Calculated properties

1. tetragonal ordered AgI₀.₅Cl₀.₅ (P4/mmm): vdW-DF3-opt2 (remark: doubtful: the cell and its end members may not have kept one structure) formation energy referenced to the Fm-3m phases of AgCl and AgI 22.17 meV atom⁻¹